DFT results

crystal	symmetry	case	method	result
Ba2GeP2	P21/c	O atom occupying a P lattice site, Wyckoff site 4e at 0.24, 0.6, 0.66, growth conditions giving the lowest defect formation energy	r2SCAN+rVV10 with HSE06 band edges	E_f(q = +1, EF = E_VBM) 1.08 eV; E_f(q = -1, EF = E_VBM) 2.08 eV; E_f(q = -2, EF = E_VBM) 3.27 eV; E_f(q = -3, EF = E_VBM) 4.53 eV
Cu3NbSe2S2	Cmm2	S vacancy	DD-RSH-CAM	(+/0) thermodynamic transition level above the valence band edge 1.04 eV; (+/0) thermodynamic transition level below the conduction band edge 1.73 eV; (0/-) thermodynamic transition level above the valence band edge 2.63 eV; (0/-) thermodynamic transition level below the conduction band edge 0.15 eV